## a stack of MoSe2, WSe2 and MoSe2 (bottom to top) in AbA BcB CaC stacking, sites lettered from the bottom, anions in capitals, strained to a common lattice
HSE06-D3(BJ) on r2SCAN+rVV10 geometries results
remark: not checked against measurements
electrostatic potential step (vacuum above minus below): -91.4 mV
out-of-plane 2D polarization (positive upward): -0.809 pC/m

## a 4-layer stack of MoSe2 in AbA BcB AbA BaB stacking, sites lettered from the bottom, anions in capitals
HSE06-D3(BJ) on r2SCAN+rVV10 geometries results
remark: not checked against measurements
electrostatic potential step (vacuum above minus below): 0.5 mV
out-of-plane 2D polarization (positive upward): 0.004 pC/m